At the rev-vdW-DF2 level, CdCl2-type CoCl2 (biaxially strained by -2.25% in the (0001) plane, cell otherwise fixed) shows a net moment of 1.00 μB per atom.
At the rev-vdW-DF2 level, Ti2ZrS3Se3 (P3m1) shows a volume of 21.2 Å³ per atom.